{"compound": "Nb3VC2Si2", "space_group": "Pm", "method": "PBEsol", "K0 [GPa]": 196}